Calculated properties

| crystal | space group | system | method | remark | result | experiment |
|---|---|---|---|---|---|---|
| Mg2NbN3 | Cmc21 | - | DFT (r2SCAN) | - | flatness of the equilibrium crystal shape 1.27; largest {hkl} Wulff area fraction 34 %; mean surface energy of the equilibrium morphology 1.709 J/m² | - |
| pyrophanite (MnTiO3) | R-3 | neutral vacant Ti site, Ti-rich conditions | r2SCAN+U | - | formation enthalpy 9.73 eV | - |
| Fe5Ir(001) | Cmmm | - | DFT (r2SCAN) | - | E_ad of F using r²SCAN -1.489 eV | - |
| SrPdIn2 | Cmcm | - | r2SCAN+rVV10 | - | magnetic moment per atom 0.00 Bohr magnetons per atom | - |
| Hf4Se | I-42d | - | DFT (r2SCAN) | - | atomic volume 21.2 Å³/atom | - |
| C6O2F4 | P21/c | gap: G0W0 | the Bethe-Salpeter equation (on r2SCAN's bands, from G0W0's gap) | - | calculated optical gap (first bright exciton, based on the G₀W₀ band gap) 3.50 eV | - |
| ScHfBi | I4/mmm | spin-paired calculation | r2SCAN+rVV10 | - | crystallographic density D_x 10.17 g/cm3; E_coh per atom 4.97 eV per atom; DOS at the Fermi level 0.91 per eV per atom | - |
| Al2GeTe | I-42d | - | G0W0 with spin-orbit coupling | - | calculated bandgap 1.69 eV | - |
| Sr3Fe2O5 | Immm | - | DFT (r2SCAN) | - | elongation of the equilibrium crystal habit 1.014; flatness of the equilibrium crystal shape 1.16; largest {hkl} Wulff area fraction 39 %; mean surface energy of the equilibrium morphology 0.85 J/m²; formation energy of a 5-nanometer particle -2.289 eV per atom; Wadell sphericity of the Wulff polyhedron 0.88 | - |
| Tl | Fm-3m | (100) surface | DFT (r2SCAN) | - | WF 3.52 eV | Tl (hcp, P63/mmc): work function = 3.7 eV |
| Fe5Zn4 | I4/mmm | - | DFT (r2SCAN) | - | atomic volume 12.5 Å³/atom | - |
| CdAlAsSe | Pca21 | - | derived from a search for surface states (r2SCAN) | - | semi-local surface gap normalised to the bulk value, E_g,surf/E_g,bulk 100 % | - |
| Ta4CoBe(110) | I422 | - | the study of adsorption in HSE06 (starting from r2SCAN's structures) | - | ΔE_O* (HSE06) -2.141 eV | - |
| LaSm3Fe4O12 | Pm | - | r2SCAN+U | 4f moments left out | maximum magnetic moment on an individual atom 3.93 μB; saturation magnetisation μ_0M_s 0.00 T; E(lowest non-FM order) − E(FM) -222 meV per magnetic atom | - |
| Ag2SnSe2S | Cmc21 | - | hybrid DFT (HSE06) | - | calculated bandgap 0.81 eV | - |
| zinc-blende GeSi | F-43m | - | r2SCAN with spin-orbit coupling | - | energy separation between the valence-band maximum and the split-off band in r2SCAN 0.176 eV; r2SCAN spin splitting at the valence band maximum 0.000 meV; CB-edge spin splitting Δ_c from r2SCAN 0.000 meV; r2SCAN VBM valley splitting 0.000 meV | - |
| GeI2Cl(021) | C2/m | - | r2SCAN+rVV10 | - | surface energy γ 0.11 J/m² | - |
| Mn5Co6Al | Cmmm | - | DFT (r2SCAN) | - | ΔE_f -0.20 eV per atom | - |
| YTaC2 | R-3m | - | DFT (r2SCAN) | - | elongation of the equilibrium crystal habit 1.04; flatness of the equilibrium crystal shape 1; largest {hkl} Wulff area fraction 100 %; mean surface energy of the equilibrium morphology 1.31 J/m²; formation energy of a 5-nanometer particle -0.471 eV per atom; Wadell sphericity of the Wulff polyhedron 0.81 | - |
| NaGeN | P63mc | - | hybrid DFT (HSE06) | - | calculated bandgap 2.67 eV | - |
| Mn3Fe | Immm | (001) surface, sites: 1 | RPA, on RPBE's structures | - | E_ads(H) from the RPA -0.67 eV; E_ads^RPA(CO) -1.38 eV; ΔE_H* − ΔE_CO* at the RPA level 0.71 eV | - |
| Tl2HfS3 | P21/m | - | the study of doping limits (r2SCAN+rVV10, against HSE06's band edges) | - | n-type doping limit (E_CBM − E_F) -0.11 eV; E_F − E_V at the p-type doping limit -0.45 eV | - |
| Sm2MgSe4 | Fd-3m | - | DFT (r2SCAN) | 4f levels left out | calculated bandgap 1.57 eV | - |
| CdIn4Bi4S(11-23) | R3m | - | r2SCAN+rVV10 | - | surface energy γ 0.44 J/m² | - |
| Ag16Cd8PtSi7O32 | P1 | - | hybrid DFT (HSE06) | - | calculated E_g^dir 1.36 eV | - |
| SrZrP2(10-14) | R-3m | - | the study of adsorption in HSE06+D4 (starting from r2SCAN's structures) | - | CO adsorption energy (HSE06+D4) -0.79 eV | - |
| HgCd4Te5 | I-4 | - | r2SCAN+rVV10 | - | crystallographic density D_x 6.17 g/cm3; formation energy with respect to competing phases 3 meV/atom; E_coh per atom 2.28 eV per atom | - |
| Ti4GaB2 | Cmcm | - | DFT (r2SCAN) | - | maximum magnetic moment on an individual atom 0.19 μB; saturation magnetisation μ_0M_s 0.00 T; modulus of the electron spin polarization P(E_F) 0.00 %; E(lowest non-FM order) − E(FM) -6.3 meV per magnetic atom | - |
| K3MnO3(11-1) | P21/c | - | r2SCAN+U | - | ionization potential 1.83 eV | - |
| 2H-WSe2 | P63/mmc | - | hybrid DFT (HSE06) | - | calculated bandgap 1.53 eV | band gap = 1.2 eV (2H, bulk, indirect) |
| Ca5CdO6(131) | C2/m | atoms: as cut | DFT (r2SCAN) | - | semilocal ionisation potential IP = E_vac − E_V 4.66 eV; χ (semilocal DFT) 0.79 eV | - |
| CuNbO3(010) | C2/m | - | DFT-PBEsol | - | surface energy γ 0.73 J/m² | - |